* (101) face of α-cristobalite (SiO$_2$) bearing 4.9 single silanols (≡Si–OH) per square nanometre, reaction O-Zr(C5H5)(NMe2)2* + NH2 → O-Zr(C5H5)(NMe2)(NMeCH2)* + NH3 (hydrogen abstraction by a radical; following O-H* + ZrCp(NMe2)3 → O-Zr(C5H5)(NMe2)2* + HNMe2; the grafted Zr is bonded to one O of the surface), cell area 1.63 nm²: transition-state theory on RPBE//r2SCAN+rVV10 (remark: not checked against measurements; depends by tenths of an eV on whether the radical is hydrogen-bonded; depends on whether the radical takes a hydrogen bond) log10 of the rate of crossing the barrier in s⁻¹ (from the gas at 1 Torr, per free site, 100 °C) 3.9, log10 of the rate of crossing the barrier in s⁻¹ (from the gas at 1 Torr, per free site, 200 °C) 3.8, log10 of the rate of crossing the barrier in s⁻¹ (from the gas at 1 Torr, per free site, 300 °C) 3.7, log10 of the rate of crossing the barrier in s⁻¹ (from the gas at 1 Torr, per free site, 400 °C) 3.7
* otherwise H-terminated Ge(001)-(2×1), reaction SiH2I2(g) → SiH2I* + I* (dissociative adsorption) at the two atoms of one dimer (bare Ge and bare Ge), 2.56 nm² supercell: transition-state theory on r2SCAN+rVV10 (remark: this method missed its lab check on barriers) log10 of the rate of crossing the barrier in s⁻¹ (from the gas at 1 Torr, per free site, 300 °C) 4.0, log10 of the rate of crossing the barrier in s⁻¹ (from the gas at 1 Torr, per free site, 400 °C) 3.4, log10 of the rate of crossing the barrier in s⁻¹ (from the gas at 1 Torr, per free site, 500 °C) 3.0, log10 of the rate constant of crossing the barrier in s⁻¹ (from the adsorbed state, 300 °C) 10.9, log10 of the rate constant of crossing the barrier in s⁻¹ (from the adsorbed state, 400 °C) 11.1, log10 of the rate constant of crossing the barrier in s⁻¹ (from the adsorbed state, 500 °C) 11.2
* dimerized Si$_{0.5}$Ge$_{0.5}$(100) with OH at the Si end and H at the Ge end of each dimer, on alternating sides of the row, etch step (*Ge)(*GeH)(*Si)Si(OH) + HBr(g) → (*Ge)(*GeH)(*Si)SiBr + H2O(g) (HBr replacing OH), scission of the 1.66 Å bond at the Si center initially coordinated by one O (1.66 Å), one Si (2.36 Å) and two Ge (2.40, 2.47 Å), 1.22 nm² cell: transition-state theory on HSE06-D3(BJ)//r2SCAN+rVV10 with a CCSD(T) cluster correction (remark: r2SCAN+rVV10 missed its lab check on barriers; one random arrangement of the alloy) log10 of the rate of crossing the barrier in s⁻¹ (from the gas at 1 Torr, per free site, 25 °C) -6.4, log10 of the rate of crossing the barrier in s⁻¹ (from the gas at 1 Torr, per free site, 250 °C) -2.8, log10 of the rate of crossing the barrier in s⁻¹ (from the gas at 1 Torr, per free site, 600 °C) -0.8, log10 of the rate constant of crossing the barrier in s⁻¹ (from the adsorbed state, 25 °C) -2.4, log10 of the rate constant of crossing the barrier in s⁻¹ (from the adsorbed state, 250 °C) 3.9, log10 of the rate constant of crossing the barrier in s⁻¹ (from the adsorbed state, 600 °C) 7.2
* Si(111) terminated with one H per outermost Si atom, etch step (*Si)3SiCl + HCl(g) → (*Si)2SiCl2 + *SiH (HCl breaking the Si-Si back bond), 1.15 nm² supercell: transition-state theory on r2SCAN+rVV10 (remark: this method missed its lab check on barriers; a higher saddle may lie on the way; a lower path may exist; other bonds change too) log10 of the rate of crossing the barrier in s⁻¹ (from the gas at 1 Torr, per free site, 25 °C) -27.9, log10 of the rate of crossing the barrier in s⁻¹ (from the gas at 1 Torr, per free site, 250 °C) -14.6, log10 of the rate of crossing the barrier in s⁻¹ (from the gas at 1 Torr, per free site, 600 °C) -7.4, log10 of the rate constant of crossing the barrier in s⁻¹ (from the adsorbed state, 25 °C) -21.3, log10 of the rate constant of crossing the barrier in s⁻¹ (from the adsorbed state, 250 °C) -7.1